PBEsol (partly with r²SCAN force constants) + T-matrix and Boltzmann transport run on zincblende BN, substitutional Cl on the N site, 1E20 defects/cc, defect charge +2, free-carrier scattering off (remark: the same calculation in r2SCAN missed its lab check on dopants that give free carriers; the defect's scattering is probably a little low; from a small supercell, whose images affect the defect strongly) finished: average defect scattering rate of 3 THz phonons from the force-constant difference alone = 0.040 ns⁻¹, average defect scattering rate of 4 THz phonons from the force-constant difference alone = 0.13 ns⁻¹, average defect scattering rate of 6 THz phonons from the force-constant difference alone = 0.76 ns⁻¹, average defect scattering rate of 8 THz phonons from the force-constant difference alone = 2.7 ns⁻¹, average defect scattering rate of 12 THz phonons from the force-constant difference alone = 21 ns⁻¹, average defect scattering rate of 16 THz phonons from the force-constant difference alone = 74 ns⁻¹